## tetragonal rutile SnO₂, As_Sn center
DD-RSH-CAM results
distance from the As atom to its nearest neighbour, O (charge +1): 1.87 Å
displacement of the As atom from the lattice site (charge +1): 0.00 Å

## macedonite (TiPbO₃), Asᵢ center
DD-RSH-CAM results
distance from the As atom to its nearest neighbour, O (charge +5): 1.76 Å
distance from the As atom to its nearest neighbour, O (charge +3): 1.83 Å
distance from the As atom to its nearest neighbour, O (charge -1): 1.79 Å

## ferroelectric NbLiO₃, Asᵢ center
DFT-HSE06 results
distance from the As atom to its nearest neighbour, O (charge -1): 1.92 Å

## α-Al2O3 (space group R-3c), As on Al's site
DFT-r2SCAN results
distance from the As atom to its nearest neighbour, O (charge +2): 1.80 Å
displacement of the As atom from the lattice site (charge +2): 0.06 Å
distance from the As atom to its nearest neighbour, O (charge -1): 1.97 Å
displacement of the As atom from the lattice site (charge -1): 0.61 Å
distance from the As atom to its nearest neighbour, O (charge -2): 1.99 Å
displacement of the As atom from the lattice site (charge -2): 0.83 Å

## MgO, As_Mg center
DD-RSH-CAM results
distance from the As atom to its nearest neighbour, O (charge -1): 2.06 Å
displacement of the As atom from the lattice site (charge -1): 0.66 Å
distance from the As atom to its nearest neighbour, O (charge -2): 2.00 Å
displacement of the As atom from the lattice site (charge -2): 0.80 Å
distance from the As atom to its nearest neighbour, O (charge -3): 1.88 Å
displacement of the As atom from the lattice site (charge -3): 1.11 Å

## MgAl2O4 spinel (space group Fd-3m), interstitial As
DFT-HSE06 results
distance from the As atom to its nearest neighbour, O (charge +5): 1.81 Å
distance from the As atom to its nearest neighbour, O (charge +3): 1.80 Å
distance from the As atom to its nearest neighbour, O (charge +2): 1.78 Å
distance from the As atom to its nearest neighbour, O (charge +1): 1.81 Å
distance from the As atom to its nearest neighbour, O (charge 0): 1.77 Å
distance from the As atom to its nearest neighbour, O (charge -1): 1.83 Å

## GaInZnO₄ (space group No. 160), As_Zn center
DFT-HSE06 results
remark: this charge state isn't settled
distance from the As atom to its nearest neighbour, O (charge +3): 1.70 Å
displacement of the As atom from the lattice site (charge +3): 0.09 Å
distance from the As atom to its nearest neighbour, O (charge +1): 1.83 Å
displacement of the As atom from the lattice site (charge +1): 0.08 Å

## cubic Sc₂O₃, As_O center
DD-RSH-CAM results
distance from the As atom to its nearest neighbour, O (charge +1): 1.86 Å
displacement of the As atom from the lattice site (charge +1): 0.90 Å
distance from the As atom to its nearest neighbour, Sc (charge -1): 2.37 Å
displacement of the As atom from the lattice site (charge -1): 0.54 Å

## bixbyite In₂O₃ (space group No. 206), As_O center
DFT-HSE06 results
distance from the As atom to its nearest neighbour, O (charge +5): 1.74 Å
displacement of the As atom from the lattice site (charge +5): 1.72 Å
distance from the As atom to its nearest neighbour, O (charge +3): 1.80 Å
displacement of the As atom from the lattice site (charge +3): 1.73 Å
distance from the As atom to its nearest neighbour, O (charge +1): 1.85 Å
displacement of the As atom from the lattice site (charge +1): 0.95 Å

## B-Ta₂O₅, Asᵢ center
DFT-r2SCAN results
distance from the As atom to its nearest neighbour, O (charge +5): 1.79 Å
distance from the As atom to its nearest neighbour, O (charge +3): 1.90 Å
distance from the As atom to its nearest neighbour, O (charge -1): 2.02 Å

## cubic Y₂O₃, As_Y center, Wyckoff 8a site, 6-fold coordinated by O, mean neighbour distance 2.28 Å
DFT-HSE06 results
distance from the As atom to its nearest neighbour, O (charge +2): 1.90 Å
displacement of the As atom from the lattice site (charge +2): 0.00 Å
distance from the As atom to its nearest neighbour, O (charge 0): 1.85 Å
displacement of the As atom from the lattice site (charge 0): 0.41 Å
distance from the As atom to its nearest neighbour, O (charge -2): 2.13 Å
displacement of the As atom from the lattice site (charge -2): 0.97 Å

## alpha-quartz SiO₂, As_Si center
DD-RSH-CAM results
distance from the As atom to its nearest neighbour, O (charge +1): 1.64 Å
displacement of the As atom from the lattice site (charge +1): 0.00 Å
distance from the As atom to its nearest neighbour, O (charge -1): 1.77 Å
displacement of the As atom from the lattice site (charge -1): 0.45 Å

## bixbyite Dy₂O₃, Asᵢ center
DD-RSH-CAM results
distance from the As atom to its nearest neighbour, O (charge +5): 1.83 Å
distance from the As atom to its nearest neighbour, O (charge +3): 1.75 Å
distance from the As atom to its nearest neighbour, O (charge +1): 2.04 Å
distance from the As atom to its nearest neighbour, O (charge -1): 1.90 Å
distance from the As atom to its nearest neighbour, Dy (charge -3): 2.53 Å

## rhombohedral LaAlO3 (space group R-3c), As on Al's site
DFT-HSE06 results
distance from the As atom to its nearest neighbour, O (charge +2): 1.82 Å
displacement of the As atom from the lattice site (charge +2): 0.00 Å
distance from the As atom to its nearest neighbour, O (charge 0): 2.04 Å
displacement of the As atom from the lattice site (charge 0): 0.00 Å

## tetragonal HfO₂, As_O center
DFT-HSE06 results
distance from the As atom to its nearest neighbour, O (charge +7): 1.76 Å
displacement of the As atom from the lattice site (charge +7): 1.66 Å
distance from the As atom to its nearest neighbour, O (charge +5): 1.76 Å
displacement of the As atom from the lattice site (charge +5): 1.58 Å
distance from the As atom to its nearest neighbour, O (charge +1): 1.91 Å
displacement of the As atom from the lattice site (charge +1): 0.47 Å

## ceria (CeO₂), As_Ce center
DFT-r2SCAN results
distance from the As atom to its nearest neighbour, O (charge +1): 1.74 Å
displacement of the As atom from the lattice site (charge +1): 0.00 Å

## cubic TiSrO₃, As_O center
DFT-r2SCAN results
distance from the As atom to its nearest neighbour, O (charge +5): 1.87 Å
displacement of the As atom from the lattice site (charge +5): 0.73 Å
distance from the As atom to its nearest neighbour, O (charge +3): 1.83 Å
displacement of the As atom from the lattice site (charge +3): 0.75 Å
distance from the As atom to its nearest neighbour, O (charge +1): 1.92 Å
displacement of the As atom from the lattice site (charge +1): 0.17 Å

## corundum-type Ga₂O₃, As_Ga center
DFT-r2SCAN results
distance from the As atom to its nearest neighbour, O (charge +2): 1.81 Å
displacement of the As atom from the lattice site (charge +2): 0.13 Å
distance from the As atom to its nearest neighbour, O (charge 0): 2.05 Å
displacement of the As atom from the lattice site (charge 0): 0.04 Å

## HfZrO4 (space group Cmmm), As on Hf's site
DFT-HSE06 results
distance from the As atom to its nearest neighbour, O (charge +1): 1.88 Å
displacement of the As atom from the lattice site (charge +1): 0.00 Å
distance from the As atom to its nearest neighbour, O (charge -1): 1.87 Å
displacement of the As atom from the lattice site (charge -1): 0.34 Å

## ZnO, As_O center
DFT-r2SCAN results
distance from the As atom to its nearest neighbour, O (charge +3): 1.83 Å
displacement of the As atom from the lattice site (charge +3): 1.31 Å
distance from the As atom to its nearest neighbour, Zn (charge +1): 2.32 Å
displacement of the As atom from the lattice site (charge +1): 0.10 Å
distance from the As atom to its nearest neighbour, Zn (charge 0): 2.28 Å
displacement of the As atom from the lattice site (charge 0): 0.08 Å

## anatase TiO2 (space group I41/amd), As on O's site
DD-RSH-CAM results
remark: this charge state isn't settled
distance from the As atom to its nearest neighbour, O (charge +7): 1.71 Å
displacement of the As atom from the lattice site (charge +7): 1.87 Å
distance from the As atom to its nearest neighbour, O (charge +5): 1.77 Å
displacement of the As atom from the lattice site (charge +5): 2.16 Å
distance from the As atom to its nearest neighbour, Ti (charge -1): 2.33 Å
displacement of the As atom from the lattice site (charge -1): 0.81 Å

## rhombohedral YOF (space group R-3m), As on Y's site
DFT-HSE06 results
distance from the As atom to its nearest neighbour, O (charge +2): 1.68 Å
displacement of the As atom from the lattice site (charge +2): 0.70 Å
distance from the As atom to its nearest neighbour, O (charge 0): 1.82 Å
displacement of the As atom from the lattice site (charge 0): 0.40 Å
distance from the As atom to its nearest neighbour, O (charge -2): 1.90 Å
displacement of the As atom from the lattice site (charge -2): 0.94 Å

## B-Nb2O5 (space group C2/c), interstitial As
DD-RSH-CAM results
distance from the As atom to its nearest neighbour, O (charge +5): 1.78 Å
distance from the As atom to its nearest neighbour, O (charge +3): 1.80 Å
distance from the As atom to its nearest neighbour, O (charge +2): 1.76 Å
distance from the As atom to its nearest neighbour, O (charge -1): 2.00 Å

## cuprite Cu₂O, As_Cu center
DFT-r2SCAN results
distance from the As atom to its nearest neighbour, O (charge +1): 2.06 Å
displacement of the As atom from the lattice site (charge +1): 0.02 Å
distance from the As atom to its nearest neighbour, O (charge 0): 2.11 Å
displacement of the As atom from the lattice site (charge 0): 0.00 Å
distance from the As atom to its nearest neighbour, O (charge -1): 1.77 Å
displacement of the As atom from the lattice site (charge -1): 0.79 Å

## TiZrPb₂O₆ (space group No. 160), As_Pb center, Wyckoff 3a site, 9-fold coordinated by O, mean neighbour distance 2.77 Å
DFT-HSE06 results
remark: this charge state isn't settled
distance from the As atom to its nearest neighbour, O (charge -1): 1.88 Å
displacement of the As atom from the lattice site (charge -1): 0.51 Å